At the r2SCAN level, C on Al's site next to Zn on Al's site in alpha-Al2O3 in R-3c (remark: C_Al–Zn_Al(-6) has rearranged away from the named sites; the host may rearrange around C_Al–Zn_Al(-6); C_Al–Zn_Al(-6) may not be converged) shows a metastable (5-/6-) CTL above the VBM of 5.53 eV. At the r2SCAN level, a Sr2Ir5B4(001) slab in Fmmm, #69 (a half-occupied layer of Ir termination above Sr) shows a surface energy γ of 2.17 J/m2. According to r2SCAN, a MgHfRhIn(101) slab in P4mm, #99 (Mg termination above In and, on the other side, Rh termination above Hf) has a mean surface energy γ of 1.47 J/m2 and a mean direction-averaged surface stress (tensile positive) of 1.1 N/m. At the r2SCAN level, a ScRh4In3(101) slab in I4/mmm, #139 (Rh termination above In, Rh, In, Rh and Sc and, on the other side, In termination above Rh and Sc) shows a mean surface energy γ of 1.70 J/m2 and a mean direction-averaged surface stress (tensile positive) of 1.8 N/m. At the r2SCAN+rVV10 level, a neutral vacant O site (Va_O) in SrMo2O5(SeO3)2 in P-1, #2 (2i, frac. coords. 0.17 0.48 0.34, μ_O at the O-rich limit) shows a formation enthalpy of 2.66 eV. According to r2SCAN, an Y7ScO12(001) slab in C2/c, #15 (Y termination above Y2O6 and, on the other side, YO2 termination above YScO2) has a mean surface energy γ of 1.34 J/m2, an occupied surface-state energy referenced to the valence band top of 0.39 eV, an onset of empty surface states below the bulk CB edge of 0.76 eV and a mean direction-averaged surface stress (tensile positive) of 0.3 N/m. At the r2SCAN with HSE06 band edges level, Mg on the Sm site in CsSm(CO3)2 in C2/c, #15 (remark: further charges may be stable) shows a number of unpaired electrons outside 4f shells in charge state 0 of 1 and a number of unpaired electrons outside 4f shells in charge state -1 of 0.00. According to r2SCAN+rVV10 with HSE06 band edges, a Hg antisite on the Se site (Hg_Se) in cinnabar-type mercuric selenide in P3_221, #154 has a luminescence band width at 300 K for capture of a hole by the defect with charge +1 of 0.31 eV. At the r2SCAN level, a Ti2V2Ru(101) slab in I4/mmm, #139 (a half-occupied layer of Ru termination above V) shows a surface energy γ of 2.51 J/m2. At the r2SCAN with HSE06 band edges level, a Sb antisite on the La site (Sb_La) in LaSb3O9 in Cmcm, #63 (in the growth limit that most favours this defect) (remark: further charges may be stable) shows a ΔHf (EF = E_VBM + Eg/2) of 0.81 eV. At the r2SCAN level, migration of the Ni_Cd–Va_Cd pair in cadmium(II) telluride (2- charge state, unpaired electrons: 2) shows an energy barrier for three-dimensional migration of 1.16 eV and a max. ETS over solute jumps of 1.16 eV. At the RPA+ on r2SCAN's orbitals level, interstitial Al diffusion in gallium(III) nitride (1+ charge state) (remark: this method missed its lab check) shows an activation energy for migration in the (0 0 1) plane of 1.44 eV.